{"formula": "methylated amorphous SiO2 with 2.8 Si-CH3/nm² and 1.4 OH/nm² (model of SiOCH)", "case": "reaction O-H* + TaCl5 → O-TaCl4* + HCl at a full inhibitor layer of (dimethylamino)trimethylsilane (bound by SiMe3(NMe2) + H* → SiC3H9* + C2H7N; 0.7 per nm²), in-plane cell area 1.45 nm², pressure of the gas 10 Pa", "xc": "transition-state theory on ωB97M-V//r²SCAN+rVV10", "remark": "not checked against measurements; one patch of a glass that a learned potential made; the slab may have a lower form; with estimated vibrations", "log10 of the rate constant of the reaction from the adsorbed state in s⁻¹ (400 °C)": -2.1}
{"formula": "amorphous Si3N4 surface with 4.3 NH2 nm⁻² and 4.3 NH nm⁻²", "case": "reaction Mo(CO)6 → Mo(CO)5* + CO at a full inhibitor layer of 2,2,6,6-tetramethyl-3,5-heptanedione (enol) (bound by Hthd + NH2* → C11H19O2* + NH3; 1.7 per nm²), in-plane cell area 1.16 nm², pressure of the gas 10 Pa", "xc": "transition-state theory on optB88-vdW//r²SCAN+rVV10", "remark": "not checked against measurements; from a constrained structure, not a true saddle; its edge-sharing tetrahedra may be unusually reactive; one patch of a glass that a learned potential made; the slab has a lower form; with estimated vibrations", "log10 of the rate constant of the reaction from the adsorbed state in s⁻¹ (250 °C)": -41.9}
{"formula": "amorphous HfO2 with 6.7 OH per nm²", "case": "reaction HfCpCl3 → Hf(C5H5)Cl2* + Cl* (HfCpCl3 = trichloro(cyclopentadienyl)hafnium), 1.19 nm² cell, gas at 10 Pa", "xc": "transition-state theory on rev-vdW-DF2//r²SCAN+rVV10", "remark": "this method missed its lab check on sticking probabilities; one patch of a glass that a learned potential made", "log10 of the rate constant of the reaction from the adsorbed state in s⁻¹ (250 °C)": 6.0}
{"formula": "clean Ru(0001) surface", "case": "reaction Hf(NMe2)4 → Hf(NMe2)3* + NMe2* (Hf(NMe2)4 = tetrakis(dimethylamido)hafnium) at a full inhibitor layer of ethanol (bound by EtOH → C2H5O* + ½ H2; 5.7 per nm²), less one molecule per cell,, in-plane cell area 1.57 nm², pressure of the gas 10 Pa", "xc": "transition-state theory on rev-vdW-DF2//r²SCAN+rVV10", "remark": "not checked against measurements; an unconfirmed saddle; the inhibitors move aside, over an unknown barrier; with estimated vibrations", "log10 of the rate constant of the reaction from the adsorbed state in s⁻¹ (250 °C)": -1.9}
{"formula": "bare W(110)", "case": "reaction [C8H18O3P]* + Mo(CO)6 → [C8H18O3P]Mo(CO)5* + CO at a full inhibitor layer of octylphosphonic acid (bound by OctPO3H2 → PC8H18O3* + ½ H2; 5.4 per nm²), less one molecule per cell,, 1.48 nm² cell, gas at 10 Pa", "xc": "transition-state theory on optB88-vdW//r²SCAN+rVV10", "remark": "not checked against measurements; from a constrained structure, not a true saddle; the reference layer relaxed to a lower form; with estimated vibrations", "log10 of the rate constant of the reaction from the adsorbed state in s⁻¹ (250 °C)": -38.6}
{"formula": "bare TiN(100)", "case": "reaction IiPr → C9H15N2* + H* (by C-H scission, with the H going to the surface's N; IiPr = 1,3-diisopropylimidazol-2-ylidene), 1.16 nm² cell, gas at 10 Pa", "xc": "transition-state theory on optB88-vdW//r²SCAN+rVV10", "remark": "r2SCAN+rVV10 missed its lab check on sticking probabilities; crowded by its periodic images; with estimated vibrations", "log10 of the rate constant of the reaction from the adsorbed state in s⁻¹ (250 °C)": 2.3}
{"formula": "bare Mo(110)", "case": "reaction MoCl5 → MoCl5* (between the inhibitors) at a full inhibitor layer of butylamine (bound by BuNH2 → C4H10N* + ½ H2; 5.9 per nm²), 1.54 nm² cell, gas at 10 Pa", "xc": "transition-state theory on rev-vdW-DF2//r²SCAN+rVV10", "remark": "not checked against measurements; each molecule is taken to wait as the bound ion; from a constrained structure, not a true saddle; the adsorbed precursor is ionized, so this holds only at about one per cell; the inhibitors move aside, over an unknown barrier; the top may be a constrained point on the way into the layer; with estimated vibrations", "log10 of the rate constant of the reaction from the adsorbed state in s⁻¹ (400 °C)": -6.1}
{"formula": "amorphous Al2O3 with 7.2 OH per nm²", "case": "reaction O-H* + MoO2Cl2 → O-MoO2Cl* + HCl at a full inhibitor layer of ethanol (bound by EtOH + OH* → C2H5O* + H2O; 5.4 per nm²), less one molecule per cell,, 1.11 nm² cell, gas at 10 Pa", "xc": "transition-state theory on optB88-vdW//r²SCAN+rVV10", "remark": "not checked against measurements; one patch of a glass that a learned potential made; the slab has a lower form; with estimated vibrations", "log10 of the rate constant of the reaction from the adsorbed state in s⁻¹ (400 °C)": 8.3}
{"formula": "hydroxylated monoclinic ZrO2(-111), with 4.5 bridging OH per nm²", "case": "reaction O-H* + Ru(EtCp)2 → O-Ru(EtCp)* + EtCpH (Ru(EtCp)2 = bis(ethylcyclopentadienyl)ruthenium) at a full inhibitor layer of bis(dimethylamino)dimethylsilane (bound by SiMe2(NMe2)2 + H* → SiC4H12N* + C2H7N; 2.3 per nm²), 1.33 nm² cell, gas at 10 Pa", "xc": "transition-state theory on HSE06-D3(BJ)//r²SCAN+rVV10", "remark": "not checked against measurements; from a constrained structure, not a true saddle; its electronic state is in doubt; the reference layer relaxed to a lower form; with estimated vibrations", "log10 of the rate constant of the reaction from the adsorbed state in s⁻¹ (250 °C)": -53.9}
{"formula": "clean Cu(111) surface", "case": "reaction [C8H17S]* + Hf(NMe2)4 → NMe2* + [C8H17S]Hf(NMe2)3 (Hf(NMe2)4 = tetrakis(dimethylamido)hafnium) at a full inhibitor layer of 1-octanethiol (bound by OctSH → C8H17S* + ½ H2; 6.1 per nm²), less one molecule per cell,, in-plane cell area 1.48 nm², pressure of the gas 10 Pa", "xc": "transition-state theory on optB88-vdW//r²SCAN+rVV10", "remark": "not checked against measurements; from a constrained structure, not a true saddle; with estimated vibrations", "log10 of the rate constant of the reaction from the adsorbed state in s⁻¹ (250 °C)": -48.2}